DFT results

We ran r²SCAN+U on scandium indium tungsten oxide (ScInW2O8) [#164] and found that its energy above hull (E_hull) is 103 meV atom⁻¹ and its density is 5.05 g/cc.
When Ti3Co2Sn3 intermetallic [#189] is calculated with r2SCAN, the plasma frequency is 2.48 eV, the vF,rms is 2.49 ×10⁵ m/s, the bulk resistivity × electron mean free path is 21.5 ×10⁻¹⁶ Ω m², the ħω_p,min is 2.38 eV, the largest principal value of ωp is 2.68 eV and the ρλ along the most favorable axis is 15.7 ×10⁻¹⁶ Ω m².
We ran r2SCAN on CsBC4N4 [I41/a] and found that its ab-plane effective electron mass is 11 m_0.
When cesium magnesium palladium chloride (CsMgPdCl6) [#5] is calculated with r²SCAN+rVV10, the net magnetization is 0.11 μ_B/atom.
We ran r²SCAN+rVV10 shifted to the HSE06 gap on C11H9CdN7O4 [P-1] and found that its threshold energy for direct absorption of 1 per micrometer is 4.16 eV, its calculated absorption onset energy minus bandgap is 0.02 eV, its threshold energy for direct absorption of 10 per micrometer is 4.52 eV, its coefficient of direct absorption for 589 nm light is 0.00 per μm and its theoretical maximum power conversion efficiency of a 0.5 μm thick solar cell from direct absorption is 0.0 %.
We ran HSE06 on ordered SnSe0.5S0.5 [#160] and found that its calculated electronic band gap is 0.21 eV.
When scandium nickel phosphide (ScNi5P) [#123] is calculated with r2SCAN, the shortest Ni–P bond length is 2.23 angstrom and the shortest Sc–Ni bond length is 2.57 angstrom.
We ran r2SCAN on Eu3Ir2H12 [P-3m1] and found that its μ_0M_s is 1.29 T.
When NaGdCoWO6 [#4] is calculated with r²SCAN+U, the ΔE to next VB (same spin) is 0.00 eV.
When Ti5S4 [I4/m] is calculated with r2SCAN (remark: metallic, and in good metals electrons carry most of the heat), the electronic thermal conductivity κe at 300 K estimated using the Wiedemann-Franz law is 5.7 W/m·K, the K/G is 2.44, the speed of longitudinal sound waves is 6.19 km s⁻¹, the shear wave velocity is 3.18 km s⁻¹, the mean acoustic wave velocity is 3.56 km s⁻¹, the θ_Debye is 417 K and the lower limit of lattice thermal conductivity is 1.1 W/m·K.
When silver copper bromide (AgCu2Br6) [#15] is calculated with r²SCAN+U+rVV10, the partial DOS of Ag 4d states at EF per eV and Ag atom is 0.22, the partial DOS of Cu 3d states at EF per eV and Cu atom is 0.79 and the partial DOS of Br 4p states at EF per eV and Br atom is 0.47.
When KSrCu2Cl6 [P-1] is calculated with r²SCAN+rVV10, the shortest Cu–Cl bond length is 2.18 angstrom, the shortest Sr–Cl bond length is 2.87 angstrom and the shortest K–Cl bond length is 3.05 angstrom.